First-principles data

compound	space group	functional	magnetic moment [μ_B/atom]
pyrochlore Gd2Sn2O7	-	DFT (r2SCAN)	0.0
NiSnF4	P-1	r2SCAN+U	0.0
Al9CrO12(BO3)2	P1	r2SCAN+U	0.1
MgZnMnO4	Imma	r2SCAN+U	0.0
Sr2MoO4	Immm	r2SCAN+U	0.0
NaCo(SO4)F·2H2O	P21/m	r2SCAN+U	0.0
Ba2PuN3	Cmcm	DFT (r2SCAN)	0.0
NaNpO2(CO3)	Pmn21	DFT (r2SCAN)	0.2
Mn5B3	I4/mcm	DFT (r2SCAN)	1.1
BaMnSbF	P4/nmm	r2SCAN+rVV10	0.0
Li2NiW2O8	P-1	r2SCAN+U	0.0
TaVO4	P2/c	r2SCAN+U	0.0
NaMnP	P4/nmm	DFT (r2SCAN)	0.0
VF4	P21/c	r2SCAN+U+rVV10	0.0
Mn2Ge3O8	C2/m	r2SCAN+U	0.0
Ba2CrMoO6	I4/mmm	r2SCAN+U	0.0
BiRuO5	P1	r2SCAN+rVV10	0.0
Fe9O10	P-1	r2SCAN+U	0.3
diaboleite (Pb2Cu(OH)4Cl2)	-	r2SCAN+rVV10	0.0
LiCo5S8	F-43m	DFT (r2SCAN)	0.1
GdSiO	R-3m	DFT (r2SCAN)	0.0
V3AlC	Cmcm	DFT (r2SCAN)	0.0
ZnMn3Fe8O16	R3m	r2SCAN+U	0.9
BiFeIn2O6	R3	r2SCAN+U	0.0